{"formula": "cubic Si", "sg": "Fd-3m, #227", "case": "interstitial As at the perfect 60° dislocation, Burgers vector 1/2⟨110⟩, line along ⟨110⟩, glide plane (111), core structure: glide set, with a 5/7 ring and its core atoms paired along the line, one defect per 15.4 Å of line", "xc": "r²SCAN", "shortest interatomic distance from As in the bulk crystal (charge state 0) [Å]": 2.26, "Löwdin charge of As in the bulk, charge state 0 [e]": -0.04, "Hirshfeld magnetic moment of As in the bulk in charge state 0 [μ_B]": 0.35, "ΔV_rel (bulk, q = 0) [Å^3]": 19.9}